compound, space group, functional, result
Rb2NaCeBr6, P2_1/c, r²SCAN+U, "band centre from the valence band top (filled shells, Br 4p) -2.25 eV"
LiV2B6, P6/mmm, DFT (r2SCAN), field gradient's asymmetry (B) 0.12; quadrupole coupling size (B) 0.808 MHz; highest NQR line (B) 0.405 MHz
AgAsOSe, P21, DFT (r2SCAN), gap slope with pressure -41.7 meV/GPa; theoretical gap slope with log volume 0.84 eV; theoretical least direct gap slope with log volume 0.84 eV; hydrostatic bulk modulus 20.1 GPa
Cs2SiBrCl5, I4mm, r²SCAN+rVV10, electron mass (in the ab plane) 0.64 m_e; electron mass (along c) 0.55 m_e